{"formula": "cubic (zinc blende) AlN with 2.08% cation substitution by Ti and 2.08% anion substitution by C", "case": "unstressed, disorder represented by a single Al₄₇TiCN₄₇ quasirandom cell", "xc": "HSE06 on r2SCAN+rVV10 geometries", "remark": "not checked against measurements", "ΔE_VBM with respect to the wurtzite phase (aligned at anion sites) [eV]": -0.02, "CBM relative to wurtzite CBM (aligned at the anions) [eV]": -1.01}
{"formula": "anatase TiO2", "sg": "I41/amd", "case": "Zn on Ti's site, charge -1, spin 1/2, about C2v symmetry, nucleus: Zn with 6 O at 2.01 to 2.21 Å, part of the defect, 2.21 Å from the atom with the most spin", "xc": "DD-PBE0 on HSE06 geometries", "remark": "this charge is never the stable one", "⁶⁷Zn electric quadrupole coupling e²qQ/h [MHz]": 11.9, "atomic spin population (Voronoi partitioning) [electrons]": 0.001}
{"formula": "initially bare Cu(111), after adsorbing 18.2 Br per nm²", "case": "reaction Br(g) → Br(surface), 0.66 nm² cell", "xc": "rev-vdW-DF2//r2SCAN+rVV10", "remark": "r2SCAN+rVV10 missed its lab check; a lower structure may exist; a rebuilt layer, which a real surface needn't reach", "average reaction energy from zero to this coverage [eV]": -2.24}
{"formula": "amorphous In-Ga-Zn oxide (In:Ga:Zn = 1:3:6)", "case": "O atom (bonded to 1 In, 1 Ga and 2 Zn; to 1 In, 2 Ga and 1 Zn without the defect; 1.65 Å from the defect) at an O vacancy (charge +2; the missing O was bonded to 1 Ga and 3 Zn; nearest metals Zn at 2.0 Å, Zn at 2.0 Å, Ga at 2.2 Å, Zn at 2.8 Å and Ga at 3.0 Å)", "xc": "DFT-r2SCAN", "remark": "not checked against measurements; a learned potential made the glass; includes a lasting rearrangement of the glass; without the cell's charged background, about 0.2 eV higher per unit of positive charge; with the core hole its sign may differ", "initial-state O 1s core-level shift (CLS) from the mean O binding energy in the defect-free film [eV]": 0.11, "initial-state ΔBE(O 1s) vs. the same atom without the defect [eV]": 0.12}
{"formula": "a-In–Ga–Zn–O with cation ratio In:Ga:Zn = 1:1:4", "case": "In atom (bonded to 6 O; 3.56 Å from the defect) at an O vacancy holding one H (charge -1; as H on metal; the missing O was bonded to 1 Ga and 2 Zn; nearest metals Zn at 1.4 Å, Ga at 1.8 Å, Zn at 2.0 Å, Zn at 3.4 Å and In at 3.6 Å)", "xc": "LAK on r2SCAN geometries", "remark": "such values missed their lab check, which had only other elements; a learned potential made the glass; it may ionize in a larger cell; metals trap two of the electrons, and in HSE06 such forms are almost never as stable as charge +1", "¹¹⁵In quadrupole coupling C_Q (eQV_zz/h) [MHz]": -118}
{"formula": "As segregated at the Σ5 (210)[001] symmetric tilt grain boundary in bcc Mo", "case": "Mo-site substitution at the loosest site, GB area per solute 0.89 nm²", "xc": "DFT-r2SCAN", "remark": "this method missed its lab check", "dopant or impurity segregation energy, bulk Mo substitutional site as zero (negative if trapped) [eV]": -0.25}
{"formula": "amorphous InGaZnO4", "case": "Ga atom (bonded to 4 O; 3.25 Å from the defect) at an O vacancy holding one H (charge -1; as H on metal; the missing O was bonded to 2 In, 1 Ga and 1 Zn; nearest metals In at 1.8 Å, Zn at 1.9 Å, Ga at 2.3 Å, In at 2.6 Å and Zn at 3.0 Å)", "xc": "DFT-r2SCAN", "remark": "such values missed their lab check; a learned potential made the glass; it may ionize in a larger cell; metals trap two of the electrons, and in HSE06 such forms are almost never as stable as charge +1", "C_Q (e²qQ/h) of ⁷¹Ga [MHz]": 19.7, "quadrupole asymmetry parameter η": 0.47}
{"formula": "surface-bound Al(C₂H₅)F₂ on aluminum-terminated NiAl(100)", "xc": "rev-vdW-DF2", "change in zero-point vibrational energy (ZPVE) upon adsorption [eV]": 0.01, "adsorbate net charge from Bader charge analysis [e]": -1.04, "adsorption-induced work function shift Δφ for a surface area of 1.0 nm² per adsorbate [eV]": 0.04, "harmonic ν_max of the adsorbate [cm-1]": 2997}
{"formula": "MgO", "sg": "Fm-3m", "case": "Cu on Mg's site, charge +1, spin 1, about Oh symmetry, nucleus: Mg with 6 O at 2.07 to 2.21 Å, 4.24 Å from the atom with the most spin, mean of 6 alike", "xc": "r2SCAN on HSE06 geometries", "remark": "the isotropic part lacks core polarization", "isotropic hyperfine constant a(²⁵Mg) [MHz]": -0.43, "anisotropic ²⁵Mg hyperfine coupling constant b (A∥ = a + 2b) [MHz]": -0.20}
{"formula": "zinc-blende SiGe", "case": "germanium–silicon divacancy (V_Ge–V_Si), an ordered alloy, charge +1, spin 1/2, about Cs symmetry, nucleus: Si with 4 Ge at 2.40 Å, 11.8 Å from the atom with the most spin", "xc": "PBEsol on HSE06 geometries", "atomic spin population (Voronoi partitioning) [electrons]": 0.009}
{"formula": "diamond-cubic Ge", "sg": "Fd-3m", "case": "Sn on Ge's site next to interstitial H, at the measured lattice, charge 0, spin 1/2, about C3v symmetry, nucleus: Ge with 1 H at 1.64 Å, 3 Ge at 2.45 Å and 1 Sn at 2.84 Å, 2.84 Å from the atom with the most spin", "xc": "r2SCAN on HSE06 geometries", "remark": "this charge is never the stable one; sensitive to the k-mesh", "atomic spin population (Voronoi partitioning) [electrons]": 0.017}
{"formula": "the reaction chd* → cyclo[CH2CHCHCHCHCH]* + H* on Ru(0001) precovered with 0.6 cymene per nm²", "case": "1.59 nm² cell, chd: 1,3-cyclohexadiene, cymene: p-cymene", "xc": "optB88-vdW//rev-vdW-DF2", "remark": "the same calculation in rev-vdW-DF2 missed its lab check on clean surfaces' barriers; any barrier to entering the layer is left out", "ETS − E(gas-phase reactant) [eV]": -1.99}
{"formula": "gaseous TiEtCl", "case": "name: chloro(ethyl)titanium", "xc": "binary-encounter-Bethe (BEB) theory on Hartree-Fock orbitals with an ωB97M-V threshold", "remark": "not checked against measurements; its ionization threshold is unsure", "total cross section for ionization by electron impact at 8 eV [Å²]": 0.0784, "total cross section for ionization by electron impact at 12 eV [Å²]": 1.01}
{"formula": "a-In–Ga–Zn–O with cation ratio In:Ga:Zn = 2:3:1", "case": "Ga atom (bonded to 5 O; to 4 O without the defect; 3.88 Å from the defect) at an O vacancy with one H 3.9 Å away (charge -1; as H on metal; the missing O was bonded to 1 In, 2 Ga and 1 Zn; the metals nearest to the vacant site are Zn at 1.5 Å, Ga at 1.8 Å, Ga at 2.1 Å, Zn at 2.6 Å and In at 3.6 Å)", "xc": "DFT-r2SCAN", "remark": "such values missed their lab check; a learned potential made the glass; metals trap two of the electrons, and in HSE06 such forms are almost never as stable as charge +1", "C_Q (e²qQ/h) of ⁷¹Ga [MHz]": -12.0, "quadrupole asymmetry parameter η": 0.52}
{"formula": "a single P adatom on bare monoclinic HfO2(-111)", "xc": "r2SCAN+rVV10", "remark": "this method missed its lab check on barriers", "activation energy for adatom hopping along the easiest direction [eV]": 1.343, "adatom migration barrier for hopping in the second most favourable direction [eV]": 1.475}
{"formula": "a-In–Ga–Zn–O with cation ratio In:Ga:Zn = 5:1:6", "case": "In atom (with a share of the trapped electrons; neighbours O at 2.17, 2.19, 2.20, 2.27 and 2.38 Å; nearest metal Zn at 2.71 Å; 2.01 Å from the defect) at an O vacancy holding one H (charge -1; as H on metal; the missing O was bonded to 1 In, 1 Ga and 2 Zn; nearest metals Ga at 1.5 Å, Zn at 1.9 Å, In at 2.0 Å, Zn at 2.7 Å and Zn at 2.8 Å)", "xc": "r2SCAN ΔSCF", "remark": "not checked against measurements; a learned potential made the glass; it may ionize in a larger cell; metals trap two of the electrons, and in HSE06 such forms are almost never as stable as charge +1; without the cell's charged background, about 0.2 eV higher per unit of positive charge", "indium 3d core-level binding energy minus its mean value in the film without defects [eV]": -0.14}
{"formula": "4H-SiC", "sg": "P6₃mc, hexagonal", "case": "defect pair of a magnesium-for-silicon substitution and a phosphorus-for-silicon substitution (Mg_Si–P_Si), 4H polytype, charge +1, spin 1, on the quasi-cubic site of Si and the quasi-cubic site of Si, about C1 symmetry, nucleus: Si with 4 C at 1.85 to 1.89 Å, 3.77 Å from the atom with the most spin", "xc": "DFT-HSE06", "remark": "the isotropic part lacks core polarization", "eigenvalue of A(²⁹Si) closest to zero [MHz]": 14.4, "²⁹Si A-tensor principal component of second-largest magnitude [MHz]": 14.6, "²⁹Si HF tensor principal value Aii (largest in magnitude) [MHz]": 15.3}
{"formula": "β-Si₃N₄", "case": "defect pair of a titanium-for-silicon substitution and the nitrogen vacancy (Ti_Si–V_N), N site in a shell of 3 Si, mean radius 1.74 Å, charge states -1 and -2 with net moments of 0 μB and 1 μB respectively, the -1 state being metastable", "xc": "DD-r2SCAN", "mass-weighted structural difference ΔQ = (Σ mi ΔR_i²)^½ between charge states -1 and -2 [amu^½ Å]": 0.94, "largest shift in atomic position between the relaxed -1 and -2 charge states [Å]": 0.09}
{"formula": "CH2CHCH adsorbed on Al/Ir-terminated IrAl(110) precovered with 5.9 Al(CH3) per nm²", "case": "1.02 nm² cell", "xc": "rev-vdW-DF2", "shortest adsorbate-to-substrate C–Ir bond distance [Å]": 1.96, "maximum C-H bond length within the adsorbate [Å]": 1.10, "longest carbon-carbon bond length in the adsorbate [Å]": 1.43}
{"formula": "amorphous Ga-Zn-O with Ga:Zn = 1:1", "case": "O atom (neighbours Ga at 1.83 Å (which has 4 O), Ga at 1.90 Å (4 O), Ga at 2.12 Å (4 O); 2.57 Å from the defect) at interstitial H (charge -1; as H on metal; nearest metals Ga at 1.5 Å, Zn at 2.1 Å, Ga at 2.7 Å, Zn at 2.9 Å and Ga at 3.1 Å)", "xc": "DFT-r2SCAN", "remark": "not checked against measurements; a learned potential made the glass; usually not the lowest form at this charge; includes a lasting rearrangement of the glass; without the cell's charged background, about 0.2 eV higher per unit of positive charge; with the core hole its sign may differ", "initial-state O 1s core-level shift (CLS) from the mean O binding energy in the defect-free film [eV]": 0.20, "initial-state ΔBE(O 1s) vs. the same atom without the defect [eV]": -0.62}
{"formula": "wurtzite ZnO", "case": "lithium-for-zinc substitution (Li_Zn), charge -1, C3v symmetry, local vibrational mode: the highest of 2, 2-fold degenerate, in a phonon gap", "xc": "HSE06 at r2SCAN's lattice", "remark": "its lab check passed, but had no case like this", "harmonic wavenumber [cm-1]": 358}
{"formula": "amorphous Ga-Zn oxide (Ga:Zn = 5:1)", "case": "O atom (bonded to 3 Ga; 3.65 Å from the defect) at an O vacancy holding two H (charge +2; as one H on metal and a hydroxyl; the missing O was bonded to 3 Ga; nearest metals Ga at 1.9 Å, Ga at 2.0 Å, Ga at 2.1 Å, Zn at 3.0 Å and Ga at 3.1 Å)", "xc": "DFT-r2SCAN", "remark": "such values missed their lab check; a learned potential made the glass", "¹⁷O quadrupole coupling C_Q (eQV_zz/h) [MHz]": 5.53, "quadrupole asymmetry parameter η": 0.29}
{"formula": "RuO₂", "sg": "P4₂/mnm, tetragonal", "case": "rutile structure, uniaxial tensile stress along [001]", "xc": "DFT-r2SCAN", "remark": "this method missed its lab check; in r2SCAN an instability sets in before the peak", "theoretical tensile strength, taken at the first true-stress peak [GPa]": 58.2, "ratio of theoretical strength to Young's modulus (σth/E)": 0.133}
{"formula": "a-In–Ga–Zn–O with cation ratio In:Ga:Zn = 1:2:1", "case": "Zn atom (bonded to 4 O; 3.19 Å from the defect) at interstitial H (charge -1; as H on metal; nearest metals Ga at 1.6 Å, Ga at 2.7 Å, Ga at 2.9 Å, Zn at 3.2 Å and Zn at 3.4 Å)", "xc": "LAK on r2SCAN geometries", "remark": "such values missed their lab check; a learned potential made the glass; usually not the lowest form at this charge", "⁶⁷Zn NQCC (C_Q) [MHz]": -22.4}